DFT results

[DFT (PBE)] monoclinic RhIr3Mn4Si4 in Pm, monoclinic, uniaxial [010] strain of -1.6%: unit cell dimension a = 6.064 Å, b-axis length = 3.787 Å, cell parameter along the c axis = 7.280 Å, density ρ = 10.05 g cm⁻³, ⟨dNN⟩ = 2.445 Å, shortest Ir–X distance (X in the first shell) = 2.347 Å
[DFT-LDA] W2Se3Te, sheet (remark: doubtful: it includes the strain energy of another functional's geometry): formation energy = -0.41 eV per atom